Calculated properties

With r²SCAN+rVV10, we obtain for the reaction Si-C + HBr → Si-Br + H-C of one molecule with one Si-C bond in hydrogenated amorphous silicon carbonitride (a-SiCN:H, 39 at.% H, Si36N22C28H54 cell) (at one 1.87 Å bond picked for a low product, with the attacked Si bonded to 1 H, 1 N and 2 C, and the leaving C to 4 Si at angles of 104°, 108° and 129° to the bond, at the transition state) (remark: the glass is a bond-switching model; the highest of 2 saddles) a Bader effective charge of the Si being attacked of 2.80 e, an atoms-in-molecules (AIM) net charge of the leaving carbon of -2.57 e, an AIM charge on the bromine atom from the reactant molecule of -0.48 e and a net Bader charge on the transferring H of 0.24 e.

Calculations on the reaction Si-CH3 + H2 → Si-H + CH4 of one molecule with one Si-CH3 bond in porous organosilicate glass (SiCOH) with two methyl groups to three Si (modelled as Si27C18O45H54) (at one 1.83 Å bond picked as typical, with the attacked Si bonded to 3 O and 1 C, and the leaving C to 3 H and 1 Si at angles of 110°, 110° and 112° to the bond, at the transition state) with r²SCAN+rVV10 (remark: the glass is a bond-switching model; other bonds change too) yield a Bader effective charge of the Si being attacked of 3.20 e, an atoms-in-molecules (AIM) net charge of the leaving carbon of -0.52 e, a QTAIM charge of the molecule's attacking H atom of -0.50 e and a net Bader charge on the transferring H of 0.10 e.

With r²SCAN+rVV10, we obtain for the reaction Si-F + HCl → Si-Cl + HF of one molecule with one Si-F bond in Si36F8O68 model of FSG (SiOF) containing 7 atom % F (at one 1.57 Å bond picked as typical, with the attacked Si bonded to 1 F and 3 O, and the leaving F to 1 Si, with the molecule beside it, before it reacts) (remark: the glass is a bond-switching model) a Bader effective charge of the Si being attacked of 3.28 e, an atoms-in-molecules (AIM) net charge of the leaving fluorine of -0.84 e, an AIM charge on the chlorine atom from the reactant molecule of -0.32 e and a net Bader charge on the transferring H of 0.34 e.

Calculations on the reaction Si-CH3 + HF → Si-F + CH4 of one molecule with one Si-CH3 bond in organosilica glass (SiCOH) with Si:CH3 = 3:1 (model composition Si30C10O55H30) (one representative bond, no molecule present yet, d(Si–C) = 1.83 Å, attacked Si bound to 3 O + 1 C, leaving C to 3 H + 1 Si, angles to the bond at C = 110°, 111°, 112°) with r²SCAN+rVV10 (remark: the glass is a bond-switching model) yield a Bader effective charge of the Si being attacked of 3.16 e and an atoms-in-molecules (AIM) net charge of the leaving carbon of -0.74 e.